the cesium chromium telluride CsCrTe$_2$ in C2/m was studied in DFT-r2SCAN, where its Θ$_D$ (elastic) equals 199.4 K.
An aluminum dopant on a germanium site in NaGeSbO$_5$ in C2/c (on 1 of 6 sublattice sites) was studied in DFT-HSE06, where its calculated largest E$_g$ near the Fermi energy equals 3.752 eV, its calculated ε(lowest unoccupied) − ε(highest occupied) equals 0.381 eV, its net spin magnetisation per cell equals 1 μ_B and its largest on-site spin moment equals 0.295 μ_B.
YScTa$_2$Ir$_4$Sb$_3$P in Pm was studied in PET-OMAD-S (machine-learned potential), where its V/N equals 20.0 Å³ per atom.
A chlorine dopant on an aluminum site in aluminum germanide Al$_6$Ge$_5$ in R-3c (on 1 of 24 sublattice sites) was studied in r2SCANh, where its calculated largest E$_g$ near the Fermi energy equals 0.524 eV and its calculated ε(lowest unoccupied) − ε(highest occupied) equals 0.524 eV.
A mercury dopant on an indium site (next to 11 Ag and 1 In) in Ag$_{13}$In$_3$ intermetallic in Amm2 (on 1 of 6 sublattice sites) was studied in DFT-PBEsol, where its energy of substitution equals 0.22 eV.
Within DFT-HSE06, a germanium dopant on a zinc site in ilmenite-type ZnSiO$_3$ (on 1 of 8 sublattice sites) is found to have a calculated largest E$_g$ near the Fermi energy of 3.527 eV and a calculated ε(lowest unoccupied) − ε(highest occupied) of 3.527 eV.
A gallium dopant on a calcium site in calcium ruthenium oxide Ca$_2$Ru$_2$O$_7$ in I4$_1$/amd (on 1 of 8 sublattice sites) was studied in DFT-PBEsol, where its electronic density of states near the Fermi level (within about 0.4 eV) equals 0.542 states/eV per atom.
the Cu$_2$GeS$_2$Te (100) surface in Imm2 (5.9 Å slab) was studied in HSEsol, where its calculated E$_g$ equals 0.00 eV.
A (0001) slab of Co$_2$Pt$_3$Ni intermetallic in P-3m1 (6.4 Å slab) was studied in r2SCAN+rVV10, where its surface formation energy equals 1.52 J m⁻².
A (11-20) slab of IrCo$_2$NiGa$_4$ intermetallic in R-3m (8.2 Å slab) was studied in DFT-PBEsol, where its net magnetic moment μ equals 0.00 Bohr magnetons per atom.
Within r2SCAN+SOC, neutral hydrogen in an interstitial position in NbPt$_6$Sn intermetallic in P4/mmm (relative to the pure elements, supercell of 32 atoms) is found to have a defect formation enthalpy ΔH$_f$ of 1.10 eV.
A (110) slab of Au$_2$AgAl intermetallic in P4/mmm (4.4 Å slab) was studied in AM05, where its vacuum work function equals 4.34 eV.
A technetium dopant on a rhenium site in tetragonal Ba$_2$CaReO$_6$ (on 1 of 4 sublattice sites) was studied in DFT-PBEsol (remark: doubtful), where its energy of substitution equals 0.78 eV.
Within rVV10, an oxygen dopant on a nitrogen site (site 2 of 2) in B$_3$N$_2$As in R32 (25% O-doped) is found to have an electronic density of states near the Fermi level (within about 0.4 eV) of 0.173 states/eV per atom.
Neutral antisite platinum on the zirconium sublattice in MgZrPtPd intermetallic in F-43m (relative to the pure elements, supercell of 32 atoms) was studied in OFR2 (remark: doubtful: it includes the strain energy of another functional's geometry), where its defect formation enthalpy ΔH$_f$ equals 1.46 eV.
Within DFT-PBEsol, the Ba$_2$CoB$_2$O$_6$ (100) surface in C2/m (12.5 Å slab) (remark: not the ground state) is found to have a largest on-site spin moment of 2.534 μ_B.
Within DFT-PBEsol, a titanium dopant on a copper site in L10 AuCu (on 1 of 16 sublattice sites) is found to have an energy of substitution of -0.74 eV.
Within DFT-PBEsol, a (10-10) slab of CoPt$_2$Ni intermetallic in R-3m (7.7 Å slab) is found to have a surface formation energy of 2.31 J m⁻².
Within SevenNet-0 (machine-learned potential), a (100) slab of calcium nickel phosphide CaNi$_2$P$_4$ in Fddd (6.4 Å slab) is found to have a surface formation energy of 0.50 J m⁻².
Within DFT-PBEsol, the scandium zinc nitride Sc$_3$ZnN in Imma is found to have a Voigt–Reuss–Hill shear modulus of 73.27 GPa, a polycrystalline Young's modulus (Hill) of 180.4 GPa and an isotropic Poisson ratio (VRH) of 0.231.
A neutral lanthanum monovacancy in La$_2$Pd$_4$Ge$_3$Si in P-4m2 (relative to the pure elements, supercell of 30 atoms) was studied in DFT-HSE06 (remark: doubtful: it includes the strain energy of another functional's geometry), where its defect formation enthalpy ΔH$_f$ equals 4.84 eV.
Within rMS-RPBEl, the (100) surface of Hg2ZnS3 in Cmc21 (12.1 Å film) is found to have a valence band maximum below the vacuum level of 5.66 eV.
A chromium dopant on a zirconium site in barium zirconium oxide BaZrO$_3$ in I4/mcm (on 1 of 8 sublattice sites) was studied in DFT-HSE06, where its calculated ε(lowest unoccupied) − ε(highest occupied) equals 2.456 eV, its net spin magnetisation per cell equals 2 μ_B and its largest on-site spin moment equals 2.029 μ_B.
Within DFT-PBEsol, a carbon dopant on a nitrogen site (site 1 of 2) in CaSiN$_2$ in Pna2$_1$ (on 1 of 16 sublattice sites) is found to have a net spin magnetisation per cell of 1 μ_B and a largest on-site spin moment of 0.367 μ_B.